Computed values

Within hybrid DFT (HSE06), Sn at the Ga position paired with Li at the Ga position (Sn_Ga–Li_Ga) in wurtzite gallium mononitride (space group P63mc, No. 186) (charge 0, spin 1/2, about C1 symmetry, nucleus: Ga with 4 N at 1.93 to 1.95 Å, 1.94 Å from the atom with the most spin) (remark: the isotropic part lacks core polarization) is found to have an isotropic ⁶⁹Ga hyperfine coupling a of -102 MHz and an axial ⁶⁹Ga hyperfine coupling b (A∥ = a + 2b) of -0.78 MHz.